Within PET-OMat-S (machine-learned potential), Ca₄Pd [Pm3̄m] is found to have a volume of 36.9 Å³/atom.

ordered In₀.₂₅Ga₀.₇₅N [Cm] was studied in PBEsol, where its shear modulus (Hill average) equals 87.50 GPa, its Young's modulus (Hill average) equals 224.0 GPa, its highest zone-centre vibration of the computed cell equals 662.2 cm⁻¹, its energy of mixing from InN and GaN in the P63mc structure equals 50.72 meV/atom, its Poisson's ratio (Hill average) equals 0.280 and its Vickers hardness (empirical estimate) equals 13.21 GPa.